First-principles data

gas-phase reaction between IrH(CO)4 and atomic Cl yielding Ir(CO)4 and HCl by abstraction; ωB97X-D3(BJ); q_Hirshfeld(Ir) in product 1: -0.04 e; interatomic distance R(Cl-H) of the newly created bond in the second product: 1.28 Å; second-product Mayer bond order for the newly created Cl–H bond: 0.99; Hirshfeld charge at the Cl center of the second product: -0.13 e